DFT results

compound & symmetry & method & formation energy [eV per atom] \\
\hline
ZrNbTiN$_3$ & P$\bar{3}$m1, #164 & MS-PBEl & -1.39 \\
MgPb3S2Se2 & R3m & HSE06 hybrid DFT & -0.77 \\